Computed values

TaV₂S₆, two-dimensional crystal; PBEsol (remark: doubtful: the cell and its end members may not have kept one structure); mixing energy relative to isostructural TaS₂ and VS₂ sheets: 6.372 meV/atom